Computed values

formula	symmetry	system	functional	remark	result
TaNbS4	P-3m1	-	r2SCAN+rVV10	-	formation energy -1.19 eV/atom
Ba3Ag2Te6	Imm2	-	r2SCAN+rVV10	-	calculated Kane energy of the transition across the least direct gap 0.00 eV
NbNi5Ga4	P4/nmm	-	DFT (r2SCAN)	-	magnetic moment 0.00 μB/atom
Fe2NiIr	I4/mmm	-	DFT (r2SCAN)	-	root-mean-square Fermi velocity 3.79 10⁵ m/s
scandium oxyiodide (ScOI)	Pmmn	-	r2SCAN, averaged at 300 K	-	mean hole mass 0.92 mₑ
LaCuSi	P-6m2	-	DFT (r2SCAN)	-	density 5.95 g/cm³; energy above competing phases 11 meV/atom; states at Fermi level 0.52 per eV per atom
AgBi2Se3Cl	P21/m	-	r2SCAN+rVV10	without LO-TO splitting	highest zone-center phonon 196 cm-1
potassium cuprate(III) (KCuO2)	Cmcm	temperature: 300	Boltzmann equation in PET-OMAD (on a structure that the potential relaxed and DFT didn't)	-	mean lattice thermal conductivity at 300 K by the Boltzmann equation in a learned potential 4.50 W/(m K); lattice thermal conductivity in its best direction at 300 K by the Boltzmann equation in a learned potential 9.50 W/(m K); lattice thermal conductivity in its worst direction at 300 K by the Boltzmann equation in a learned potential 1.70 W/(m K); ratio of the best direction's lattice thermal conductivity to the worst's at 300 K by the Boltzmann equation in a learned potential 5.47; mean lattice thermal conductivity with one isotope of each element at 300 K by the Boltzmann equation in a learned potential 4.50 W/(m K); mean width of the phonons, as a share of their frequency, at 300 K by the Boltzmann equation in a learned potential 3.3 %
CaPt2Al2	I4/mmm	-	DFT-PBEsol	-	formation energy -0.99 eV/atom
K2As2P	C2/m	-	DFT-PBE	-	volume 32.1 Å³/atom
lithium zinc vanadate (LiZnVO4)	Cmcm	-	hybrid DFT (HSE06)	-	calculated least direct gap 4.57 eV
Lu3Pd3GeAs2	P3m1	spin polarization neglected	DFT (r2SCAN)	-	volume 20.5 Å³/atom
K2Be3As3	P-62m	-	anisotropic Eliashberg theory in PBEsol	-	superconducting temperature by anisotropic Eliashberg theory 6.8 K
Na2WO4	C2/c	gap: G0W0	the Bethe-Salpeter equation (on r2SCAN's bands, from G0W0's gap)	-	calculated photon energy of the first bright exciton (counted from G0W0's gap) 4.57 eV
CaPbSb2I4	P3m1	-	r2SCAN+rVV10	-	volume 39.2 Å³/atom
YRhSi3	I4mm	-	anisotropic Eliashberg theory in r2SCAN	-	superconducting temperature by anisotropic Eliashberg theory in r2SCAN 1.6 K